First-principles data

tantalum niobium nitride TaNbN (No. 164), point defect W_Nb, 1 of 8 replaced
functional: DFT-LDA
remark: doubtful: it includes the strain energy of another functional's geometry
substitution energy: 1.25 eV

Th2S3-type Ti2O3 (Pnma), Pb substituting for Ti (site 2 of 2), 1 in 16
functional: r2SCAN+rVV10
substitution energy: 8.11 eV

Sr4GaSi3 (Pmm2), Al substituting for Ga, 1 in 4
functional: r²SCAN
substitution energy: 0.49 eV

calcium tin nitride Ca4Sn2N (No. 141), point defect C_N, 1 of 4 replaced
functional: MACE-MPA-0 (machine-learned potential)
substitution energy: 2.78 eV

tetragonal Nb4N3, point defect Mn_Nb (5-fold site), 1 of 20 replaced
functional: SevenNet-0 (machine-learned potential)
substitution energy: 1.45 eV

YPd4Zn8 (C2/m), Cd substituting for Zn (12-fold site), 1 in 16
functional: GGA-PBEsol
substitution energy: 0.44 eV

magnesium indium nitride Mg6In2N (No. 123), point defect Sn_In, 1 of 8 replaced
functional: DFT-LDA
remark: doubtful: it includes the strain energy of another functional's geometry
substitution energy: -0.29 eV

Bi2GeO5 (No. 8), point defect As_O (site 3 of 4), 1 of 20 replaced
functional: HSE
substitution energy: 4.42 eV

ordered Sn0.125Ge0.625Si0.25 (No. 82), point defect Al_Sn, 1 of 5 replaced
functional: r2SCAN+rVV10
substitution energy: 0.13 eV

barium yttrium hafnium oxide Ba2YHfO6 (No. 225), substitutional vanadium impurity at the Hf site, 1 of 4 replaced
functional: r²SCAN
remark: doubtful: the cells may be in different spin or electronic states, so their differences needn't come from the stated change
substitution energy: 1.15 eV

calcium tin fluoride Ca3SnF2 (No. 63), point defect Cd_Ca (4-fold site), 1 of 12 replaced
functional: r²SCAN
substitution energy: 2.56 eV

calcium silver zinc silicide CaAgZnSi2 (No. 119), point defect Cd_Ag, 1 of 5 replaced
functional: vdW-DF3-opt2
remark: doubtful: it includes the strain energy of another functional's geometry
substitution energy: 0.51 eV

PbSnSe2 (P-1), As substituting for Se (next to 2 Pb and 4 Sn), 1 in 12
functional: MS-B86bl
remark: doubtful: it includes the strain energy of another functional's geometry
substitution energy: 0.87 eV

enargite-type copper selenophosphate, point defect I_Se (site 3 of 3), 1 of 16 replaced
functional: r²SCAN
substitution energy: 0.85 eV

tantalum molybdenum selenide TaMo3Se8 (No. 6), point defect Bi_Mo (site 3 of 3), 1 of 6 replaced
functional: r²SCAN
remark: doubtful: it includes the strain energy of another functional's geometry
substitution energy: 3.96 eV

yttrium iron silicide YFe6Si6 (No. 191), point defect Ga_Si (site 2 of 3), 1 of 18 replaced
functional: r²SCAN
substitution energy: 0.07 eV

strontium nickel silicide Sr2NiSi3 (No. 25), point defect Cu_Ni, 1 of 4 replaced
functional: GGA-PBEsol
substitution energy: 0.31 eV

zircon-type ZrSiO4, point defect As_Si, 1 of 6 replaced
functional: PET-OMat-S (machine-learned potential)
substitution energy: 5.93 eV

titanium oxide Ti4O5 (No. 87), substitutional vanadium impurity at the Ti site, 1 of 16 replaced
functional: r²SCAN
substitution energy: 0.87 eV

calcium tungsten nitride Ca3WN3 (No. 176), point defect P_N, 1 of 12 replaced
functional: r²SCAN
substitution energy: 1.11 eV

titanium nitride Ti6N (No. 162), point defect C_N, 1 of 4 replaced
functional: r²SCAN
substitution energy: 2.31 eV

TiCoPdGa intermetallic (No. 216), point defect Hg_Ga, 1 of 8 replaced
functional: PET-OMat-S (machine-learned potential)
substitution energy: 1.37 eV

six-layer hexagonal barium ruthenate, point defect Y_Ba (site 1 of 2), 1 of 6 replaced
functional: r²SCAN
substitution energy: -0.98 eV

bismuth ruthenium aluminum oxide BiRu2AlO6 (No. 146), point defect In_Al, 1 of 4 replaced
functional: MACE-MPA-0 (machine-learned potential)
substitution energy: 3.51 eV